Computed values

Crystal  Case  Theory  Remark  Calculated mean energy of the lowest minority-spin Be p level in the gap (above the valence band edge) [eV]  Calculated bottom of the lowest minority-spin Be p level in the gap (above the valence band edge) [eV]  Calculated top of the lowest minority-spin Be p level in the gap (above the valence band edge) [eV]  Filling of the lowest minority-spin Be p level in the gap [%]  Share on Be of the lowest minority-spin Be p level in the gap [%]
Be-doped 4H-SiC (P6₃mc, 1.56% of C sites substituted, 7.6×10²⁰ cm⁻³)  charge-neutral periodic doping, quasicubic site bonded to 4 silicon atoms, cell fixed to the undoped r2SCAN lattice, dopant site symmetry 3m, no spin-orbit interaction  LAK on r2SCAN geometries  not checked against measurements; another form is close in energy, and other methods may prefer it; the valence band edge is ill-defined  0.84  0.73  0.93  100  28